First-principles data

tetragonal Co3PtNi2(001) [I41/amd], slab thickness = 5.3 Å by LDA+SOC -> work function 5.07 eV
Ti5Sb3, slab model of the (101) surface, approx. thickness 7 Å, Nb instead of the outermost Ti by DFT-HSE06 -> work function 4.06 eV